Simulation summary

crystal & system & theory & normal component of the F kinetic energy after 6.77 fs [eV] & normal component of the F kinetic energy after 15.04 fs [eV] & normal component of the F kinetic energy after 25.81 fs [eV] & normal component of the F kinetic energy after 37.34 fs [eV] & normal component of the F kinetic energy after 54.46 fs [eV] \\
\hline
(100) silicon substrate, originally bare with buckled dimers in a p(2×2) pattern, that has taken up 10.2 × 10¹⁴ F atoms cm⁻² & recoil ejection of F from the surface, kick along the outward normal to the F atom, which has 1 F-Si bond to the surface and is outermost, 1.18 nm² cell at 0 K, one trajectory after a recoil of 6.874 eV & r²SCAN molecular dynamics & 5.12 & 3.12 & 1.76 & 1.13 & 0.77 \\